First-principles data

| Compound | Space group | System | Method | Result |
|---|---|---|---|---|
| CuSn4AuBi4 | C2 | (100) surface, 13.2 Å film | DFT-PBEsol | density of states within about 0.2 eV of the Fermi level 0.454 states/eV per atom |
| Hf4Ti3N7 | #166 | phosphorus-on-nitrogen substitution (P_N) (site 3 of 4), dopant: P, 14.3% | DFT-PBEsol | density of states within about 0.4 eV of the Fermi level 0.381 states/eV per atom |